DFT results

RPA@r2SCAN predicts that Zn4C [Pm-3m] (remark: doubtful: it includes the strain energy of another functional's geometry) has a formation energy of 0.6 eV per atom. DFT-HSE06 gives Na2LiAg3C6 [R32] a formation energy of 0.4 eV per atom.